Computed values

Compound & Symmetry & System & Theory & Remark & Result \\
\hline
amorphous phase of In-Ga-Zn-O with 1:3:6 cation stoichiometry & - & O atom (bonded to 1 Ga and 3 Zn; 2.68 Å from the defect) at interstitial H (charge +1; as a hydroxyl; nearest metals Zn at 2.3 Å, Zn at 2.4 Å, Zn at 2.5 Å, Ga at 2.8 Å and Zn at 2.8 Å) & HSE06 on r2SCAN geometries & such values missed their lab check; a learned potential made the glass & C_Q(¹⁷O) 2.21 MHz \\
polar orthorhombic (Pca21) ZrO2 with Zn on 6.25% of the cation sites and Mo on 6.25% of the cation sites & - & at zero stress, one Zr28Zn2Mo2O64 SQS realization, spatially uniform switching, roles of polar and spacer layers exchanged & r2SCAN+rVV10 & not checked against measurements & barrier height for polarization switching 24.3 meV per formula unit; energy of the polarization-reversed state with respect to the starting state, for a fixed dopant arrangement 11.5 meV per formula unit; half of the polarisation reversal 2P_s along the c-axis 46.2 μC/cm2 \\
tetragonal SrTiO3 & I4/mcm & Cr on Ti's site, net spin 0 μB at charge +2 and 1 μB at charge +1 & HSE & the same atoms are lower as another defect; depends on the cell's size; may include a distortion of the host itself; such barriers missed their lab check, and real ones can be far lower & electron capture barrier Eb (classical, CCD, initial charge state q = +2) 0.82 eV; Marcus barrier for conduction-band electron capture by the +2 charge state 0.83 eV; ΔEb for hole capture, q = +1 (classical, from potential energy curves along the configuration coordinate) 0.04 eV; Marcus barrier height for hole trapping at the defect with charge +1 0.04 eV \\
Si(100)-(2×1) with the dangling bond of each dimer atom saturated by H & - & band of the antisymmetric Si-C stretch of CH3 bonded to Si (mixed with the rock of CH3 bonded to Si; 2 modes per cell) at the reacting site after the step Si-H* + SiMe3(NMe2) → Si-SiMe3* + HNMe2, 1.2 nm² surface cell & rev-vdW-DF2 & the product may have lower forms & intensity-weighted mean harmonic frequency 676 cm-1 \\
aqueous cleavage of the Si-H bond of Si-H at a corner of a ten-atom cage cut from silicon and capped with H, as on a (111) face (a cluster model of silicon) by acid hydrolysis with H3O⁺ & - & 3 extra explicit H2O, [etchant] = 1 M, direct route, no adduct & ωB97M-V/SMD//B3LYP-D4 & this method missed its lab check; the change with temperature is unreliable; probably too high, as the hydronium must stay beside the bond & effective activation Gibbs energy at 80 °C (maximum rise above the lowest preceding minimum, reactants included) 200.0 kJ mol⁻¹; per-bond log10 TST rate (rate in s⁻¹) for 1 M etchant at T = 80 °C -16.7; effective activation Gibbs energy at 160 °C (maximum rise above the lowest preceding minimum, reactants included) 216.1 kJ mol⁻¹; per-bond log10 TST rate (rate in s⁻¹) for 1 M etchant at T = 160 °C -13.1 \\
Al3Zr (zirconium trialuminide) & I4/mmm & randomly placed interstitial F atoms, D023 phase, concentration of 5.8 per 100 lattice sites, no thermal vibrations, isotropic average & LDA + Kubo-Greenwood on PBEsol geometries & not checked against measurements & residual resistivity ρ0 93.5 μΩ·cm; ρ_res/c (c = defect concentration) 16 μΩ cm per % of sites \\
MFM capacitor at V = 0 (film: Pca21 ZrO2 (001), both electrodes: TiN (111) with Ti termination) & - & 8 cation planes thick, rock-salt TiN strained to fit the film, abrupt single-domain model, polarization counted from cubic fluorite, with 1/2 O removed for each outermost cation at its top interface, at the bottom electrode & r2SCAN+rVV10 & this method missed its lab check; a band edge is near the Fermi level in r2SCAN+rVV10, so carriers may spill into the film; includes any change in the interface's bonding & effective electrode screening length (λ_eff) 0.025 Å \\
cubic indium(III) oxide & - & Cu interstitial defect & r2SCAN with HSE06 band edges & a lower state may be missing; less sure for a partly filled d or f shell; an unsure finite-size correction; the host's gap may be too narrow & charge-state transition level (+3/+2) referenced to the VBM 0.53 eV; charge-state transition level (+3/+2) under the CBM 2.07 eV \\
α-aluminum oxide & - & Li at the Al position, total spin moment of 1 μB in the -1 charge state and 0 μB in the -2 charge state & DD-r2SCAN & such values missed their lab check & FWHM at 0 K of the luminescence from electron capture by a centre of charge -1 0.84 eV; emission bandwidth at 0 K for hole capture by a center of charge -2 0.70 eV \\
HfZrO4 & Pc & F on O's site next to Ga on Hf's site, polar orthorhombic phase, Hf and Zr in alternate (001) planes, charge +1, spin 1/2, on the O site with 2 Hf and 1 Zr at a mean 2.11 Å, about C1 symmetry, nucleus: O with 1 Ga at 2.02 Å, 1 Zr at 2.37 Å and 1 Hf at 2.40 Å, with the most spin & HSE & a lower, rearranged state exists & a_iso(¹⁷O) -53.5 MHz; ¹⁷O anisotropic hfi parameter (A∥ − a)/2 -130 MHz; eQV_zz/h at the ¹⁷O nucleus -13.8 MHz; η_EFG 0.35; atomic spin population (Voronoi partitioning) 0.881 electrons; s-orbital spin population in the atom's PAW sphere 0.013 electrons \\
α-cristobalite SiO2(101) with 4.9 single silanols per nm² & - & reaction O-H* + CrO2Cl2 → O-CrO2Cl* + HCl (first ligand exchange), 1.63 nm² cell & r2SCAN+rVV10 & - & product-state bond length of the newly formed Cr–O bond 1.71 Å \\
InGaZnO4 (IGZO) & P2/m & pair made of a F interstitial defect and Sn at the Ga position, cation-ordered cell, M = 1 μB at charge +1, M = 0 μB at charge 0 & DD-r2SCAN + one-dimensional multiphonon theory with HSE06 coupling & one vibration describes it poorly; from an extrapolated curve; other routes probably dominate; such values missed their lab check badly, and real capture can be far faster & direct NMP hole capture cross section, 300 K, charge state 0 7.2e-17 cm² \\
SiH3SiH2SiH2* on acac-precovered CoSi(100) (mixed Co–Si termination, 2.6 acac ligands/nm²) & - & 1.56 nm² cell, acac: acetylacetonate & optB88-vdW//rev-vdW-DF2 & the same calculation in rev-vdW-DF2 missed its lab check on clean surfaces & ΔE_form (ref. SiH4(g) and H2(g)) -0.87 eV \\
amorphous In-Zn mixed oxide with a molar In-to-Zn ratio of 1:5 & - & Zn atom (neighbours O at 1.94, 1.97 and 2.09 Å; H at 1.66 Å; nearest metal Zn at 2.46 Å; 1.66 Å from the defect) at interstitial H (charge -1; as H on metal; nearest metals Zn at 1.7 Å, Zn at 1.7 Å, Zn at 2.6 Å, In at 2.6 Å and In at 3.3 Å) & r²SCAN & not checked against measurements; a learned potential made the glass; usually not the lowest form at this charge; without the cell's charged background, about 0.2 eV higher per unit of positive charge; with the core hole its sign may differ & initial-state Zn 1s core-level binding energy shift relative to the Zn average in the defect-free film 0.83 eV; initial-state Zn 1s core-level shift (CLS) from the same atom's binding energy in the pristine structure 0.77 eV \\
Cl substituting for Si at the coincidence interface of B20 CoSi(001) with TiN(001) & - & interfacial solute density of one atom per 0.77 nm², 4:9 surface cells in coincidence at 0°, TiN side strained by -2.4% and -2.4% & GGA-PBEsol & not checked against measurements; an idealized interface, with no sites tried inside the TiN; the interface was relaxed in a higher electronic state & lowest segregation energy, referenced to a substitutional site in bulk CoSi (negative values favour segregation) -2.76 eV \\
Si–Si oxidation reaction between the HO2⁻ anion and the SiH(SiH3)2–SiH3 molecular cluster model of silicon in water & - & 1 extra explicit H2O, 1 M etchant, multistep oxidation & PBE0-D3(BJ)/SMD//B3LYP-D4 & this method missed its lab check; the change with temperature is unreliable; with so few waters the barrier may be far off & per-bond log10 TST rate (rate in s⁻¹) for 1 M etchant at T = 80 °C 6.4 \\